Simulation summary

[rev-vdW-DF2//r2SCAN+rVV10] hydroxyl-terminated monoclinic-phase ZrO2(-111) carrying 4.5 bridging OH groups per nm², after 0.8 OH groups per nm² were each replaced by one Br, 1.33 nm^2 surface supercell: vacuum level shift relative to the unmodified surface, referenced to the electrostatic potential deep in the slab = 0.37 eV
[HSE06//r2SCAN+rVV10] (2×1) Si(100) with H on every dimer atom, one each, after 3.4 nm⁻² of the H is displaced by Br, 1.18 nm^2 surface supercell (remark: r2SCAN+rVV10 missed its lab check on level shifts): vacuum level shift relative to the unmodified surface, referenced to the electrostatic potential deep in the slab = 0.70 eV
[RPBE//r2SCAN+rVV10] α-quartz SiO2(0001) with 9.7 geminal silanols per nm², after replacing 3.5 OH per nm² by F, 1.44 nm² cell: vacuum level shift relative to the unmodified surface, referenced to the electrostatic potential deep in the slab = 0.19 eV
[rev-vdW-DF2//r2SCAN+rVV10] hydroxyl-terminated monoclinic-phase HfO2(001) carrying 7.6 bridging OH groups per nm², after 1.9 OH groups per nm² were each replaced by one Br, 1.05 nm^2 surface supercell: vacuum level shift relative to the unmodified surface, referenced to the electrostatic potential deep in the slab = 0.47 eV
[r2SCAN+rVV10] restructured surface of fluorine-containing amorphous Al2O3 following exchange of 3.6 oxygen atoms per nm² for 2 F apiece, 1.11 nm^2 surface supercell (remark: a rebuilt layer, which a real surface needn't reach; one patch of a glass that a learned potential made): vacuum level shift relative to the unmodified surface, referenced to the electrostatic potential deep in the slab = 0.30 eV
[r2SCAN+rVV10] Si3N4(10-10) (β phase, clean surface + 0.8 adsorbed HCl per nm²), 1.32 nm^2 surface supercell (remark: a rebuilt layer, which a real surface needn't reach): vacuum level shift relative to the unmodified surface, referenced to the electrostatic potential deep in the slab = -0.15 eV
[rev-vdW-DF2//r2SCAN+rVV10] initially bare (100)-oriented MgO after a surface uptake of 0.7 × 10¹⁴ HF/cm², 1.41 nm^2 surface supercell: vacuum level shift relative to the unmodified surface, referenced to the electrostatic potential deep in the slab = 0.50 eV
[HSE06//r2SCAN+rVV10] hydroxyl-terminated bixbyite In2O3(111) (3.4 bridging OH nm⁻²) with an additional 0.6 HF nm⁻² adsorbed, 1.78 nm^2 surface supercell: vacuum level shift relative to the unmodified surface, referenced to the electrostatic potential deep in the slab = 0.40 eV
[HSE06//r2SCAN+rVV10] initially bare wurtzite ZnO(10-10), after adsorbing 6.0 HF per nm², 1.34 nm² cell (remark: a rebuilt layer, which a real surface needn't reach): vacuum level shift relative to the unmodified surface, referenced to the electrostatic potential deep in the slab = 0.96 eV
[RPBE//r2SCAN+rVV10] hydroxylated anatase TiO2(001), with 4.7 terminal OH per nm², after adsorbing 6.2 HCl per nm², 1.28 nm² cell: vacuum level shift relative to the unmodified surface, referenced to the electrostatic potential deep in the slab = 0.27 eV
[HSE06//r2SCAN+rVV10] InP(110) + 2.7 F/nm² (adsorbed on the bare surface), 1.47 nm^2 surface supercell (remark: a rebuilt layer, which a real surface needn't reach; r2SCAN+rVV10 missed its lab check on level shifts): vacuum level shift relative to the unmodified surface, referenced to the electrostatic potential deep in the slab = 0.01 eV
[rev-vdW-DF2//r2SCAN+rVV10] rutile SnO2(110) fluorinated to 4.7 terminal and 4.7 bridging F/nm² and then modified by replacing 4.7 O/nm² at 2 F per O removed, 1.29 nm^2 surface supercell (remark: a rebuilt layer, which a real surface needn't reach; sensitive to the slab's thickness): vacuum level shift relative to the unmodified surface, referenced to the electrostatic potential deep in the slab = 0.66 eV
[RPBE//r2SCAN+rVV10] initially clean Ge(100)-p(2×2) with buckled dimers after adsorption of 12.5 N atoms per nm², 1.28 nm^2 surface supercell (remark: a rebuilt layer, which a real surface needn't reach; r2SCAN+rVV10 missed its lab check on level shifts): vacuum level shift relative to the unmodified surface, referenced to the electrostatic potential deep in the slab = 0.11 eV
[rev-vdW-DF2//r2SCAN+rVV10] AlN(0001), with NH2 on three in four of the top Al atoms and NH3 on the rest, after replacing 3.0 NH2 per nm² by Cl, 1.00 nm² cell (remark: the polar slab has an unscreened field): vacuum level shift relative to the unmodified surface, referenced to the electrostatic potential deep in the slab = 0.92 eV
[RPBE//r2SCAN+rVV10] rearranged clean β-Ga2O3(010) + 5.1 adsorbed HCl per nm², 1.37 nm^2 surface supercell (remark: a rebuilt layer, which a real surface needn't reach): vacuum level shift relative to the unmodified surface, referenced to the electrostatic potential deep in the slab = -0.23 eV
[HSE06//r2SCAN+rVV10] initially bare Si0.5Ge0.5(100), with buckled dimers (p(2×2)), after adsorbing 1.6 HF per nm², 1.23 nm^2 surface supercell (remark: one random arrangement of the alloy; r2SCAN+rVV10 missed its lab check on level shifts): vacuum level shift relative to the unmodified surface, referenced to the electrostatic potential deep in the slab = 0.37 eV
[r2SCAN+rVV10] rearranged OH-terminated amorphous InGaZnO4 with 6.9 OH/nm² replaced by Cl, 1.16 nm^2 surface supercell (remark: a rebuilt layer, which a real surface needn't reach; one patch of a glass that a learned potential made): vacuum level shift relative to the unmodified surface, referenced to the electrostatic potential deep in the slab = 1.61 eV
[rev-vdW-DF2//r2SCAN+rVV10] 4H-SiC(0001), with one H on each top Si atom, after adsorbing 2.0 HF per nm², 0.98 nm^2 surface supercell (remark: a rebuilt layer, which a real surface needn't reach; on the hexagonally stacked one of this polytype's two terraces; r2SCAN+rVV10 missed its lab check on level shifts): vacuum level shift relative to the unmodified surface, referenced to the electrostatic potential deep in the slab = 0.21 eV